Computed values

compound; symmetry; case; functional; remark; result
FeCo3; P4/mmm; nickel dopant on a cobalt site (Ni_{Co}) (next to 12 Co), 1 in 24; r2SCAN meta-GGA; -; "density of electronic states g(E) within roughly 0.4 eV on either side of the Fermi level 0.733 states/eV per atom; spin polarisation of the electronic states near the Fermi level -66.20 %; total magnetic moment per cell 65.03 Bohr magnetons; maximum spin magnetic moment on a single atom 2.899 Bohr magnetons"
Al3P2As; P3m1; (11-20) surface plane, 3.9 Å film; GGA-PBEsol; -; IP 5.91 eV
MoSe2; -; sheet; HSE03; -; computed Eg 1.74 eV
ordered Ga0.75Al0.25N; Cm; -; GGA-PBE; -; mean Ga–neighbor distance (4 nearest neighbors) 1.967 angstrom
yttrium sesquioxide; R-3c; (0001) surface plane, 7.6 Å film; GGA-PBE; -; IP 3.99 eV
Na2Li4InSb; R-3m; neutral indium vacancy (V_{In}), 32-atom cell, from the pure elements; GGA-PBEsol; doubtful; formation energy 1.02 eV
A-lanthanum sesquioxide; -; phosphorus dopant on an oxygen site (P_{O}) (4-fold site), 11.1% P; r2SCAN meta-GGA; -; "total magnetic moment per cell 1 Bohr magnetons; maximum spin magnetic moment on a single atom 0.468 Bohr magnetons"
BaSrTiSnO6; Pmmm; -; DFT-LDA; -; mean Sn–neighbor distance (6 nearest neighbors) 2.019 angstrom
A15 Nb3Ga; Pm-3n; cadmium dopant on a gallium site (Cd_{Ga}), 1 in 8; GGA-PBEsol; -; "a-axis length 5.134 angstrom; ⟨d⟩ from the doped site to its 12 NNs 2.932 angstrom; relative change in volume per atom 0.898 %"
ordered Sb2S1.5Te1.5; P1; -; PBE+D3(BJ); -; average volume per atom 27.9 Å³/atom
Na3Cl2Br; I4/mmm; neutral sodium vacancy (V_{Na}) (next to 4 Br and 2 Cl), 30-atom cell; r2SCAN meta-GGA; -; "average nearest-neighbor outward relaxation at the defect site -0.005 angstrom; maximum host-atom displacement 0.114 angstrom"
hexagonal tungsten silicide; -; (0001) surface plane, 11.0 Å film; GGA-PBEsol; -; γ_surf 2.20 J/m2
Ni3Al4; C2/m; (001) surface plane, 9.1 Å film; GGA-PBE; -; "mean nearest-neighbour distance 2.397 angstrom; vertical distance between the film's topmost and bottommost nuclei 7.471 angstrom; shortest nearest-neighbor distance 2.359 angstrom"
NiFe; C2/m; (001) surface plane, 8.5 Å film; r2SCAN meta-GGA; doubtful: it includes the strain energy of another functional's geometry; γ_surf 2.45 J/m2
Ga2TeSe; P-3m1; sheet, 3 layers; r2SCAN+D4; doubtful; IP 5.10 eV
SrCo2As2; I4/mmm; (101) surface plane, 7.4 Å film; DFT-LDA; -; "density of electronic states g(E) within roughly 0.2 eV on either side of the Fermi level 0.571 states/eV per atom; maximum spin magnetic moment on a single atom 0.001 Bohr magnetons"
SrCdF4; R-3m; (11-20) surface plane, 7.9 Å film; revTPSS; -; electron affinity (EA) 2.33 eV
ordered WS1.5Se0.5; Cm; nanosheet, 1 layer; rev-vdW-DF2; -; IP 5.52 eV
InGaPAs; R3m; (11-20) surface plane, 6.2 Å film; PBEsol+D3(BJ); -; electron affinity (EA) 4.55 eV
HfMoN2; P-6m2; -; GGA-PBEsol; -; "a-axis length 2.975 angstrom; c-axis length 5.503 angstrom"
cadmium tin diphosphide; R3m; antimony dopant on a tin site (Sb_{Sn}), 1 in 7; MACE-MPA-0 (machine-learned potential); -; substitutional energy 0.65 eV
CuZnSe2; R3m; -; r2SCAN meta-GGA; -; "density of electronic states g(E) within roughly 0.2 eV on either side of the Fermi level 0.469 states/eV per atom; average Fermi velocity 4.609 10⁵ m/s"
HfRe2; P63/mmc; (10-10) surface, 4.5 Å film; MACE-MPA-0 (machine-learned potential); -; γ_surf 2.72 J/m2
SrSnSe2; R-3m; (11-20) surface, 8.8 Å film; LAK; -; computed Eg (direct) 1.923 eV